Simulation summary

[r²SCAN+rVV10] (001) HgCu2SiTe3Se surface [Cm, no. 8]: surface energy = 0.4 J/m2
[DFT (r2SCAN)] Ga4SrLi [P-6m2, no. 187]: formation energy = -0.4 eV/atom